When the reaction N-SiH2(NHtBu)* + NH2 → N-SiH(NHtBu)* + NH3 (hydrogen abstraction by a radical; following N-H* + SiH2(NHtBu)2 → N-SiH2(NHtBu)* + tBuNH2; the grafted Si is bonded to one NH of the surface) on β-Si3N4(0001) with 6.0 NH2 and 6.0 NH per nm² (1.50 nm² cell) is calculated with HSE06-D3(BJ)//r2SCAN+rVV10 with a CCSD(T) cluster correction (remark: not checked against measurements), the energy barrier relative to the adsorbed reactants is 0.25 eV, the E_TS relative to the separated reactants is 0.03 eV, the transition-state energy relative to the adsorbed products is 1.01 eV and the maximum rise in energy from any state to a later one on the full reaction and desorption profile is 0.27 eV.

When the etch step Br2(g) → Br (on a further Ge and a further Ge) + Br (on a further H), with the surface's Ge-Ge and Ge-H parted, which frees HBr (the first reaction of Br2 near the Ge-Ge back bond of (*Ge)GeBr3; once the site has reacted with 2 HBr) on Ge(111) with a full layer of H, one on each top Ge atom (1.25 nm² surface cell) is calculated with rev-vdW-DF2//r2SCAN+rVV10 (remark: r2SCAN+rVV10 missed its lab check on barriers; a lower path may exist; another bond may react more easily; the saddle may be that of another motion), the activation barrier relative to the adsorbed state is 0.96 eV, the TS energy relative to separated reactants is 0.48 eV, the backward reaction barrier is 0.48 eV and the largest cumulative energy rise between any state and a later one on the reaction pathway is 0.96 eV.

We ran rev-vdW-DF2//r2SCAN+rVV10 on the reaction O-SiHMe2* + NH3 → O-SiMe2(NH2)* + H2 (co-reactant's ligand exchange; following O-H* + SiH2Me2 → O-SiHMe2* + H2; the grafted Si is bonded to one O of the surface) on hydroxylated α-cristobalite SiO2(101) (single silanols, 4.9 OH/nm²) (1.63 nm² supercell) (remark: r2SCAN+rVV10 missed its lab check on barriers) and found that its energy barrier relative to the adsorbed reactants is 1.40 eV, its E_TS relative to the separated reactants is 0.66 eV and its transition-state energy relative to the adsorbed products is 1.63 eV.

We ran rev-vdW-DF2//r2SCAN+rVV10 on the etch step (*Si)2(*SiH)Si• + CH3F(g) → (*Si)2(*SiH)SiF + CH3(g) (the dangling bond taking F from CH3F) on dimerized Si(100)-(2×1) with one terminal Si-H bond per dimer atom (1.18 nm² surface cell) (remark: r2SCAN+rVV10 missed its lab check on barriers; semilocal DFT tends to lower or remove radicals' barriers) and found that its activation barrier relative to the adsorbed reactants is 0.66 eV, its barrier height relative to the separated reactants is 0.44 eV, its transition-state energy relative to the adsorbed products is 1.34 eV and its largest forward energy span between any two states of the reaction profile, including desorption is 0.66 eV.